DFT results

SnGe7 in I-42m; GGA-PBE; V/N: 25.4 Å^3/atom
orthorhombic Sc<sub>2</sub>AlN<sub>3</sub> in No. 71; optB88-vdW; V/N: 10.5 Å^3/atom